bare TiN(100) versus amorphous Si3N4 with 4.3 NH2 and 4.3 NH per nm², initial uptake of tricarbonyl(2,3-dimethylbutadiene)ruthenium after the inhibitor aniline (100 Pa; a full layer wherever it stays), precursor at 10 Pa by transition-state theory on rev-vdW-DF2//r²SCAN+rVV10 (no better than guessing on published processes) (remark: this method missed its lab check on sticking probabilities; first steps on ideal surfaces, not a film's selectivity; one patch of a glass that a learned potential made; the slab has a lower form; this approach missed its lab check on selectivity; uptake on TiN(100) is rough) → log10 of the uptake rate on TiN(100) over that on Si3N4 (150 °C) -36.1, log10 of the uptake rate on TiN(100) over that on Si3N4 (250 °C) -29.7, log10 of the uptake rate on TiN(100) over that on Si3N4 (350 °C) -25.3